| Compound | Space group | Theory | E_form [eV per atom] |
|---|---|---|---|
| Mg5S3Se2 | R3m | DFT (PBE) | -1.34 |